DFT results

Zr4CuSi4(112) surface (C2/m), Si termination above ZrSi by r2SCAN → azimuthally averaged tensile surface stress 2.0 N/m
Sc4RuPt3(104) surface (P4/mmm), Sc4RuPt3 termination above Sc4RuPt3 by r2SCAN → azimuthally averaged tensile surface stress 2.4 N/m
BiZn2VO6(100) surface (P-1), O termination above O and O by r2SCAN → azimuthally averaged tensile surface stress 0.2 N/m
Sc6RuZn5(100) surface (Cmmm), Sc6RuZn5 termination above Sc6RuZn5 by r2SCAN → azimuthally averaged tensile surface stress 1.3 N/m
YbAl2Ge2 (P-3m1), (0001) surface, ending in Al over Ge by r2SCAN → azimuthally averaged tensile surface stress 0.5 N/m
GdNiAl2(001) surface (Cmcm), Al termination above GdNi by r2SCAN → azimuthally averaged tensile surface stress 1.3 N/m
Mg4Ag3 (I4/mmm), (101) surface, ending in half a plane of Ag over Ag and Mg by r2SCAN → azimuthally averaged tensile surface stress 1.1 N/m
MgAu5Ga (P4/mmm), (100) surface, ending in half a plane of MgAu2 over Au3Ga by r2SCAN → azimuthally averaged tensile surface stress 0.8 N/m
B19 NbPt(100) surface, NbPt termination above NbPt by r2SCAN → azimuthally averaged tensile surface stress 2.9 N/m
La3Pt3Bi4 (I-43d), (100) surface, ending in half a plane of La2Pt2 over 2 Bi by r²SCAN+rVV10 → azimuthally averaged tensile surface stress 0.8 N/m
ScSe2 (C2/m), (20-1) surface, ending in Se over ScSe by r2SCAN → azimuthally averaged tensile surface stress 0.2 N/m
Cu6MgO8 (Fm-3m), (110) surface, ending in half a plane of O over half a plane of Cu, half a plane of O and Cu2MgO4 by r2SCAN → azimuthally averaged tensile surface stress 1.0 N/m
beta-strontium disilicide(112) surface (I4_1/amd), Si termination above Sr by r2SCAN → azimuthally averaged tensile surface stress 1.1 N/m
VIr2Al8(011) surface (Immm), half a layer of V termination above Al by r2SCAN → azimuthally averaged tensile surface stress 0.6 N/m
alpha-divanadium carbide(010) surface, V2C termination above V2C by r2SCAN → azimuthally averaged tensile surface stress -0.7 N/m
In4AsP3(100) surface (P-43m), half a layer of AsP termination above 2 In by r²SCAN+rVV10 → azimuthally averaged tensile surface stress 1.2 N/m
Ba2RhN2(110) surface (I4/mmm), Ba2RhN2 termination above Ba2RhN2 by r2SCAN → azimuthally averaged tensile surface stress 1.1 N/m
NdP (Fm-3m), (110) surface, ending in half a plane of NdP over NdP by r2SCAN → azimuthally averaged tensile surface stress 0.4 N/m
YTe2(111) surface (P4/nmm), Y termination above Te by r²SCAN+rVV10 → azimuthally averaged tensile surface stress 1.7 N/m
Eu2W3O12 (europium(III) tungstate) (C2/c), (010) face, 4 O termination above 2 O by r2SCAN → azimuthally averaged tensile surface stress 0.4 N/m
TaWO4(010) surface (Cmmm), O termination above TaWO2 by r²SCAN+U → azimuthally averaged tensile surface stress 0.6 N/m
CuSnIrS4(101) surface (Imma), half a layer of Sn termination above Cu by r2SCAN → azimuthally averaged tensile surface stress 0.0 N/m
SrLaCu2Si2(10-10) surface (P-3m1), Cu (out of CuSi) termination above Si (out of CuSi) and SrLa by r2SCAN → azimuthally averaged tensile surface stress 0.5 N/m
Sc4Pd2CuGa(0001) surface (R-3m), half a layer of Cu termination above Sc by r2SCAN → azimuthally averaged tensile surface stress 1.8 N/m
SrGaGe(10-14) surface (P6_3/mmc), GaGe termination above GaGe and 4 Sr by r2SCAN → azimuthally averaged tensile surface stress 1.0 N/m
Y2Co3Si5 (Ibam), (021) surface, ending in Y2Co3Si5 over Y2Co3Si5 by r2SCAN → azimuthally averaged tensile surface stress 1.9 N/m
Sc4Ir3Zn (R-3m), (01-12) surface, ending in half a plane of Ir over 2 Sc by r2SCAN → azimuthally averaged tensile surface stress 1.9 N/m
YAu2GaAl(100) surface (P4/nmm), YAu2GaAl termination above YAu2GaAl by r2SCAN → azimuthally averaged tensile surface stress 1.0 N/m
CoNi4 (R-3m), (10-11) surface, ending in Ni over Ni and Co by r2SCAN → azimuthally averaged tensile surface stress 1.8 N/m
B2 ScCd (Pm-3m), (110) surface, ending in ScCd over ScCd by r2SCAN → azimuthally averaged tensile surface stress 1.0 N/m
Ti3AlC2 (titanium aluminum carbide 312) (P6_3/mmc), (10-12) face, half a layer of Al2C2 termination above Ti by r2SCAN → azimuthally averaged tensile surface stress 0.5 N/m
walstromite (BaCa2Si3O9), (001) face, O termination above 2 O by r2SCAN → azimuthally averaged tensile surface stress 0.8 N/m